Relaxed structures from a DFT study of MoO2Cl2 adsorbed on Mo(321) precovered with 7.2 Cl per nm²

They can include metastable forms and reference structures, such as a clean host or a free molecule. Learned potentials proposed many of the starting structures, and made any amorphous part.

A slab (Cl10Mo67O2), relaxed in rev-vdW-DF2 with the first 30 atoms held:
79
Lattice="9.9571 0 0 -1.9914 11.1768 0 0 0 22.5" pbc="T T F"
Mo 0 0 6
Mo 7.966 1.863 6
Mo 5.974 3.726 6
Mo 3.983 5.588 6
Mo 1.991 7.451 6
Mo 0 9.314 6
Mo 2.987 0.532 6.841
Mo 0.996 2.395 6.841
Mo 8.961 4.258 6.841
Mo 6.97 6.121 6.841
Mo 4.978 7.983 6.841
Mo 2.987 9.846 6.841
Mo 5.974 1.065 7.683
Mo 3.983 2.927 7.683
Mo 1.991 4.79 7.683
Mo 0 6.653 7.683
Mo 7.966 8.516 7.683
Mo 5.974 10.379 7.683
Mo 8.961 1.597 8.525
Mo 6.97 3.46 8.525
Mo 4.978 5.322 8.525
Mo 2.987 7.185 8.525
Mo 0.996 9.048 8.525
Mo -0.996 10.911 8.525
Mo 3.983 0.266 9.366
Mo 1.991 2.129 9.366
Mo 0 3.992 9.366
Mo 7.966 5.854 9.366
Mo 5.974 7.717 9.366
Mo 3.983 9.58 9.366
Mo 6.99 0.8 10.191
Mo 4.995 2.656 10.199
Mo 2.991 4.545 10.185
Mo 1.003 6.395 10.208
Mo -0.971 8.269 10.217
Mo 6.996 10.127 10.221
Mo 6.027 5.063 11.04
Mo 4.01 6.892 11.03
Mo 0.02 1.306 11.063
Mo 7.991 3.183 11.079
Mo 2.038 8.755 11.084
Mo 0.039 10.619 11.112
Mo 7.011 7.448 11.848
Mo 4.985 0.017 11.897
Mo 2.968 1.86 11.866
Mo 0.981 3.706 11.865
Mo -0.956 5.612 11.897
Mo 5.026 9.339 11.863
Mo 4.047 4.188 12.649
Mo 5.968 2.359 12.698
Mo 7.938 0.477 12.794
Mo 0.059 7.88 12.801
Mo 8.01 9.749 12.799
Mo 2.06 5.973 12.858
Mo 5.054 6.735 13.447
Mo 3.029 8.552 13.441
Mo 8.959 3.074 13.479
Mo 0.996 1.016 13.572
Mo 6.924 4.776 13.627
Mo 1.059 10.451 13.556
Mo 1.882 3.457 14.342
Mo 7.982 7.1 14.324
Mo 5.865 9.011 14.274
Mo 3.944 1.711 14.362
Mo -0.097 5.308 14.436
Mo 4.006 10.93 14.393
O 2.029 5.506 14.925
Cl 8.882 1.198 15.025
Mo 3.993 4.8 15.097
Cl 1.195 8.499 15.076
Cl 7.999 9.339 15.387
Cl 2.218 0.299 15.705
O 3.337 3.064 15.743
Cl 6.268 4.31 15.947
Cl 4.438 6.98 15.919
Cl 5.457 1.246 16.206
Cl 0.367 3.597 16.303
Cl 5.028 9.903 16.387
Cl -0.998 6.467 16.453

A slab (Cl10Mo67O2), relaxed in rev-vdW-DF2 with the first 30 atoms held:
79
Lattice="9.9571 0 0 -1.9914 11.1768 0 0 0 22.5" pbc="T T F"
Mo 0 0 6
Mo 7.966 1.863 6
Mo 5.974 3.726 6
Mo 3.983 5.588 6
Mo 1.991 7.451 6
Mo 0 9.314 6
Mo 2.987 0.532 6.841
Mo 0.996 2.395 6.841
Mo 8.961 4.258 6.841
Mo 6.97 6.121 6.841
Mo 4.978 7.983 6.841
Mo 2.987 9.846 6.841
Mo 5.974 1.065 7.683
Mo 3.983 2.927 7.683
Mo 1.991 4.79 7.683
Mo 0 6.653 7.683
Mo 7.966 8.516 7.683
Mo 5.974 10.379 7.683
Mo 8.961 1.597 8.525
Mo 6.97 3.46 8.525
Mo 4.978 5.322 8.525
Mo 2.987 7.185 8.525
Mo 0.996 9.048 8.525
Mo -0.996 10.911 8.525
Mo 3.983 0.266 9.366
Mo 1.991 2.129 9.366
Mo 0 3.992 9.366
Mo 7.966 5.854 9.366
Mo 5.974 7.717 9.366
Mo 3.983 9.58 9.366
Mo 6.998 0.808 10.233
Mo 4.997 2.656 10.182
Mo 3.005 4.551 10.177
Mo 1.013 6.411 10.205
Mo -0.985 8.253 10.221
Mo 6.976 10.114 10.217
Mo 0.032 1.302 11.099
Mo 7.993 3.205 11.057
Mo 6.04 5.064 11.071
Mo 4.024 6.922 11.069
Mo 2.033 8.738 11.086
Mo 0.022 10.62 11.066
Mo 1.024 3.729 11.8
Mo 2.982 1.875 11.858
Mo -0.958 5.603 11.894
Mo 7.025 7.469 11.91
Mo 5.016 9.335 11.916
Mo 2.977 11.159 11.864
Mo 4.08 4.228 12.643
Mo 7.939 0.481 12.73
Mo 5.926 2.318 12.734
Mo 2.075 5.994 12.798
Mo 0.034 7.893 12.82
Mo 7.977 9.791 12.785
Mo 1.038 10.484 13.417
Mo 9.017 3.052 13.517
Mo 5.031 6.774 13.477
Mo 0.991 1.029 13.562
Mo 3.011 8.558 13.611
Mo 6.933 4.886 13.658
Mo 1.962 3.404 14.25
Mo 3.924 1.681 14.34
Mo -0.041 5.313 14.287
Mo 6.03 9.167 14.422
Mo 3.886 10.823 14.403
Mo 7.94 7.011 14.477
Cl 7.279 1.845 14.847
O 1.923 5.39 14.95
Mo 3.912 4.894 15.093
Cl 0.969 8.656 15.072
Cl -1.708 10.425 15.204
Cl 0.286 2.359 15.732
O 3.4 3.073 15.71
Cl 3.926 7.245 15.707
Cl 6.115 4.505 16.061
Cl 4.342 0.327 16.295
Cl -0.681 6.065 16.447
Cl 6.899 7.904 16.423
Cl 5.145 10.313 16.412

A slab (Cl10Mo67O2), relaxed in rev-vdW-DF2 with the first 30 atoms held:
79
Lattice="9.9571 0 0 -1.9914 11.1768 0 0 0 22.5" pbc="T T F"
Mo 0 0 6
Mo 7.966 1.863 6
Mo 5.974 3.726 6
Mo 3.983 5.588 6
Mo 1.991 7.451 6
Mo 0 9.314 6
Mo 2.987 0.532 6.841
Mo 0.996 2.395 6.841
Mo 8.961 4.258 6.841
Mo 6.97 6.121 6.841
Mo 4.978 7.983 6.841
Mo 2.987 9.846 6.841
Mo 5.974 1.065 7.683
Mo 3.983 2.927 7.683
Mo 1.991 4.79 7.683
Mo 0 6.653 7.683
Mo 7.966 8.516 7.683
Mo 5.974 10.379 7.683
Mo 8.961 1.597 8.525
Mo 6.97 3.46 8.525
Mo 4.978 5.322 8.525
Mo 2.987 7.185 8.525
Mo 0.996 9.048 8.525
Mo -0.996 10.911 8.525
Mo 3.983 0.266 9.366
Mo 1.991 2.129 9.366
Mo 0 3.992 9.366
Mo 7.966 5.854 9.366
Mo 5.974 7.717 9.366
Mo 3.983 9.58 9.366
Mo 6.985 0.808 10.204
Mo 4.988 2.666 10.189
Mo 3.002 4.538 10.2
Mo 1.013 6.395 10.212
Mo -0.979 8.264 10.222
Mo 6.99 10.109 10.196
Mo 0.03 1.302 11.07
Mo 7.994 3.196 11.059
Mo 6.031 5.038 11.083
Mo 4.027 6.91 11.073
Mo 2.026 8.744 11.055
Mo 0.034 10.612 11.071
Mo 2.982 11.169 11.84
Mo 2.969 1.889 11.913
Mo 1.028 3.74 11.888
Mo -0.967 5.577 11.893
Mo 7.024 7.457 11.91
Mo 4.977 9.345 11.866
Mo 7.964 0.448 12.678
Mo 5.964 2.253 12.739
Mo 4.046 4.201 12.701
Mo 2.071 6.053 12.776
Mo 0.081 7.863 12.812
Mo 7.942 9.781 12.816
Mo 1.035 10.379 13.438
Mo 0.994 1.079 13.479
Mo 8.912 2.847 13.535
Mo 5.018 6.788 13.486
Mo 3.022 8.609 13.547
Mo 7.044 4.823 13.649
Mo 3.941 1.728 14.304
Mo 1.741 3.439 14.447
Mo -0.061 5.369 14.35
Mo 7.867 7.175 14.365
Mo 5.959 9.116 14.379
Mo 3.851 10.904 14.364
O 5.162 5.047 14.489
Cl 6.873 2.76 15.019
Mo 3.308 5.299 15.128
Cl -0.866 10.416 15.064
Cl 0.129 7.656 15.348
O 3.463 3.283 15.553
Cl 0.086 2.022 15.665
Cl 3.277 7.629 15.945
Cl 8.071 5.309 16.116
Cl 5.52 10.823 16.121
Cl 4.429 0.377 16.319
Cl 6.94 8.167 16.401
Cl 1.328 4.89 16.54

A slab (Cl10Mo67O2), relaxed in rev-vdW-DF2 with the first 30 atoms held:
79
Lattice="9.9571 0 0 -1.9914 11.1768 0 0 0 22.5" pbc="T T F"
Mo 0 0 6
Mo 7.966 1.863 6
Mo 5.974 3.726 6
Mo 3.983 5.588 6
Mo 1.991 7.451 6
Mo 0 9.314 6
Mo 2.987 0.532 6.841
Mo 0.996 2.395 6.841
Mo 8.961 4.258 6.841
Mo 6.97 6.121 6.841
Mo 4.978 7.983 6.841
Mo 2.987 9.846 6.841
Mo 5.974 1.065 7.683
Mo 3.983 2.927 7.683
Mo 1.991 4.79 7.683
Mo 0 6.653 7.683
Mo 7.966 8.516 7.683
Mo 5.974 10.379 7.683
Mo 8.961 1.597 8.525
Mo 6.97 3.46 8.525
Mo 4.978 5.322 8.525
Mo 2.987 7.185 8.525
Mo 0.996 9.048 8.525
Mo -0.996 10.911 8.525
Mo 3.983 0.266 9.366
Mo 1.991 2.129 9.366
Mo 0 3.992 9.366
Mo 7.966 5.854 9.366
Mo 5.974 7.717 9.366
Mo 3.983 9.58 9.366
Mo 6.98 0.804 10.215
Mo 4.991 2.669 10.197
Mo 3.006 4.535 10.203
Mo 1.008 6.402 10.193
Mo -0.977 8.264 10.22
Mo 6.99 10.112 10.202
Mo 4.033 6.913 11.04
Mo 0.02 1.306 11.071
Mo 7.998 3.193 11.051
Mo 6.017 5.029 11.091
Mo 2.039 8.751 11.06
Mo 0.033 10.613 11.067
Mo 2.968 1.873 11.876
Mo 1.014 3.75 11.89
Mo -0.981 5.589 11.893
Mo 7.02 7.477 11.904
Mo 4.986 9.316 11.895
Mo 2.992 11.159 11.854
Mo 7.956 0.445 12.696
Mo 5.995 2.273 12.743
Mo 2.091 6.095 12.722
Mo 4.057 4.221 12.775
Mo 0.065 7.879 12.801
Mo 7.944 9.807 12.816
Mo 1.04 10.389 13.43
Mo 0.978 1.099 13.492
Mo 7.037 4.88 13.52
Mo 5.085 6.731 13.508
Mo 8.916 2.872 13.551
Mo 3.062 8.554 13.586
Mo 3.974 1.675 14.232
Mo 1.773 3.492 14.321
Mo -0.007 5.409 14.387
Mo 7.894 7.174 14.384
Mo 5.994 9.132 14.41
Mo 3.85 10.915 14.375
O 3.75 3.687 14.865
Cl 6.87 2.935 15.018
Mo 3.037 5.653 15.096
Cl -0.828 10.473 15.092
Cl 0.104 7.714 15.312
Cl 0.152 2.131 15.664
O 1.379 4.86 15.817
Cl 5.258 5.862 15.837
Cl 2.89 7.934 16.061
Cl 5.555 10.898 16.089
Cl 4.464 0.539 16.333
Cl 8.361 5.373 16.282
Cl 7.095 8.317 16.415

A slab (Cl8Mo66), relaxed in rev-vdW-DF2 with the first 30 atoms held:
74
Lattice="9.9571 0 0 -1.9914 11.1768 0 0 0 22.5" pbc="T T F"
Mo 0 0 6
Mo 7.966 1.863 6
Mo 5.974 3.726 6
Mo 3.983 5.588 6
Mo 1.991 7.451 6
Mo 0 9.314 6
Mo 2.987 0.532 6.841
Mo 0.996 2.395 6.841
Mo 8.961 4.258 6.841
Mo 6.97 6.121 6.841
Mo 4.978 7.983 6.841
Mo 2.987 9.846 6.841
Mo 5.974 1.065 7.683
Mo 3.983 2.927 7.683
Mo 1.991 4.79 7.683
Mo 0 6.653 7.683
Mo 7.966 8.516 7.683
Mo 5.974 10.379 7.683
Mo 8.961 1.597 8.525
Mo 6.97 3.46 8.525
Mo 4.978 5.322 8.525
Mo 2.987 7.185 8.525
Mo 0.996 9.048 8.525
Mo -0.996 10.911 8.525
Mo 3.983 0.266 9.366
Mo 1.991 2.129 9.366
Mo 0 3.992 9.366
Mo 7.966 5.854 9.366
Mo 5.974 7.717 9.366
Mo 3.983 9.58 9.366
Mo 6.997 0.792 10.205
Mo 5.003 2.659 10.213
Mo 3.007 4.537 10.193
Mo 1.004 6.396 10.216
Mo -0.982 8.267 10.219
Mo 6.994 10.126 10.238
Mo 6.023 5.041 11.041
Mo 4.023 6.902 11.039
Mo 0.033 1.305 11.078
Mo 8.019 3.156 11.06
Mo 2.02 8.776 11.086
Mo 0.031 10.616 11.119
Mo 3.015 1.862 11.815
Mo 4.985 0.007 11.921
Mo 1.012 3.71 11.91
Mo -0.988 5.609 11.864
Mo 6.976 7.462 11.865
Mo 5.006 9.324 11.879
Mo 6.007 2.4 12.696
Mo 4.003 4.209 12.735
Mo 2.022 6.023 12.716
Mo 7.942 0.475 12.82
Mo 0.023 7.871 12.793
Mo 7.994 9.743 12.821
Mo 4.969 6.688 13.435
Mo 2.992 8.476 13.446
Mo 1.011 1.083 13.546
Mo 8.97 3.11 13.505
Mo 6.973 4.799 13.453
Mo 1.017 10.469 13.576
Mo 3.981 1.667 14.267
Mo 2.092 3.439 14.261
Mo 7.936 7.093 14.297
Mo 5.794 8.964 14.306
Mo -0.061 5.283 14.427
Mo 4.005 10.914 14.357
Cl 8.943 1.285 15.098
Cl 1.148 8.497 15.105
Cl 7.911 9.278 15.52
Cl 2.247 0.496 15.752
Cl 5.563 1.477 16.109
Cl 1.524 4.6 16.264
Cl 8.564 6.01 16.392
Cl 4.66 9.579 16.376
